Simulation summary

(110)-oriented tetragonal Ir4Pt8Th surface (space group I4/mmm, #139)
functional: r²SCAN
surface formation energy: 1.78 J/m²

monoclinic BiO2Rb (space group C2/c, #15)
functional: HSE
E_f: -1.29 eV/atom